First-principles data

formula & space group & theory & result \\
\hline
CsTl2MnBr6 & P21/c & r2SCAN+U+rVV10 & saturation magnetisation μ_0M_s 0.14 T \\
tetragonal Sb2 Sc1 Zr3 & I4mm, No. 107 & r2SCAN & real permittivity ε′ at 633 nm -2.3; optical dielectric constant (imaginary part, 633 nm) 17 \\
tetragonal Au1 Mg2 Pt1 & P4/mmm, No. 123 & r2SCAN & V$_{zz}$ at the Mg nucleus -0.78 ×10²¹ V/m²; asymmetry parameter η of the Mg EFG tensor 0.59; magnitude of C$_Q$(Mg) 3.74 MHz; highest ν$_{NQR}$(Mg) 1.06 MHz \\
monoclinic Hg1 O6 Te1 V1 & C2/c, No. 15 & r2SCAN & elastic stiffness constant C$_{11}$ 182 GPa; elastic stiffness constant C$_{12}$ 91.5 GPa; elastic stiffness constant C$_{13}$ 26.7 GPa; elastic stiffness constant C$_{22}$ 199 GPa; elastic stiffness constant C$_{23}$ 21.1 GPa; elastic stiffness constant C$_{33}$ 65.4 GPa \\
KNpH2F8 & P-1 & HSE06 & theoretical band gap 3.7 eV \\
monoclinic Cr1 S6 U2 & P2$_1$/c, No. 14 & r2SCAN & electron occupation of the 3d subshell per chromium atom 4.8; Cr 3d-band center vs. E$_F$ (occupied states) -2.50 eV; electron occupation of the 6d subshell per uranium atom 2.5; electron occupation of the 5f subshell per uranium atom 2.8; U 5f-band center vs. E$_F$ (occupied states) -1.01 eV; electron occupation of the 3p subshell per sulfur atom 4.4 \\
C6H7BrClN & P-1 & r2SCAN+rVV10 & mean atoms-in-molecules (AIM) basin volume for C 10.8 Å³; mean atoms-in-molecules (AIM) basin volume for H 4.8 Å³; mean atoms-in-molecules (AIM) basin volume for N 12.7 Å³; mean atoms-in-molecules (AIM) basin volume for Br 39.5 Å³; mean atoms-in-molecules (AIM) basin volume for Cl 28.3 Å³ \\
orthorhombic Ga9 Ir4 Sc11 & Cmmm, No. 65 & r2SCAN & unscreened plasma frequency 2.69 eV; root-mean-square Fermi velocity 3.36 ×10⁵ m/s; figure of merit ρ$_{0λ}$ 27.2 ×10⁻¹⁶ Ω m²; minimum plasma frequency 1.62 eV; highest plasma frequency ω$_p$ in any direction 3.77 eV; product of bulk resistivity and mean free path (ρ$_{0λ}$) along the optimal axis 16.1 ×10⁻¹⁶ Ω m² \\
K2SO3 & P-3m1 & r2SCAN & magnitude of C$_Q$(O) 7.35 MHz; highest ν$_{NQR}$(O) 2.20 MHz \\
cubic Fe1 Ir1 Nb6 & Pm$\bar{3}$, No. 200 & r2SCAN & Fermi-level DOS projected onto Nb 4d orbitals (per eV per Nb atom) 0.77; Fermi-level DOS projected onto Fe 3d orbitals (per eV per Fe atom) 0.97; Fermi-level DOS projected onto Ir 5d orbitals (per eV per Ir atom) 0.32 \\
cubic Ga3 Ru1 Tm1 & Pm$\bar{3}$m, No. 221 & r2SCAN & Fermi-level DOS projected onto Tm 5d orbitals (per eV per Tm atom) 0.30; Fermi-level DOS projected onto Ru 4d orbitals (per eV per Ru atom) 0.55; Fermi-level DOS projected onto Ga 4s orbitals (per eV per Ga atom) 0.034; Fermi-level DOS projected onto Ga 4p orbitals (per eV per Ga atom) 0.17 \\
rhombohedral Mg3 O1 Sc6 & R$\bar{3}$m, No. 166 & r2SCAN & mean atoms-in-molecules (AIM) basin volume for Sc 22.0 Å³; mean atoms-in-molecules (AIM) basin volume for Mg 20.0 Å³; mean atoms-in-molecules (AIM) basin volume for O 12.7 Å³ \\
orthorhombic Co1 Ge1 Tm1 & Pnma, No. 62 & r2SCAN & electron occupation of the 5d subshell per thulium atom 2.3; Tm 5d-band center vs. E$_F$ (occupied states) -2.69 eV; electron occupation of the 3d subshell per cobalt atom 7.9; Co 3d-band center vs. E$_F$ (occupied states) -1.96 eV; electron occupation of the 4s subshell per germanium atom 1.3; Ge 4s-band center vs. E$_F$ (occupied states) -9.21 eV \\
triclinic C$_{17}$H$_{16}$N$_2$O$_4$S & P$\bar{1}$, No. 2 & HSE06 & theoretical band gap 2.8 eV \\
orthorhombic Ba1 Bi1 Li3 Sb2 Sr2 & Amm2, No. 38 & r2SCAN + spin-orbit coupling & spin-splitting energy ΔE (VB) 0.00 meV; valence-band spin-splitting coefficient α 0.08 eV Å; SOC-induced conduction-band spin splitting 0.00 meV \\
monoclinic Ca8 Ga1 Ge2 & C2/m, No. 12 & r2SCAN & elastic stiffness constant C$_{46}$ -4.4 GPa \\